| formula | space group | system | functional | remark | result | experiment |
|---|---|---|---|---|---|---|
| Mo3Ru2Cu | P4/mmm | - | GGA-PBEsol | - | average DOS within approximately ±0.2 eV of the Fermi level 0.945 states/eV per atom; polycrystalline shear modulus in the Voigt-Reuss-Hill approximation 114.0 GPa; E_Hill 299.3 GPa; C11 465.9 GPa; C12 126.0 GPa; C13 213.9 GPa | - |
| DyIrSi3 | I4mm, no. 107 | +1% uniaxial strain parallel to [100] | MVS | doubtful: the cells may be in different spin or electronic states, so their differences needn't come from the stated change | average DOS within approximately ±0.2 eV of the Fermi level 0.719 states/eV per atom; spin polarization near the Fermi level -69.35 %; largest single-site spin moment (m_max) 4.845 μB | unstrained DyIrSi3 (I4mm): ordered moment = 8.7 μB (for Dy, average moment, incommensurate modulated structure, 161Dy Mossbauer) |
| BaCu3Si | R3m, no. 160 | - | r2SCAN+SOC | - | average DOS within approximately ±0.2 eV of the Fermi level 0.286 states/eV per atom | - |
| SnSb3 | R-3m, no. 166 | - | r2SCAN+rVV10 | - | average DOS within approximately ±0.2 eV of the Fermi level 0.294 states/eV per atom | - |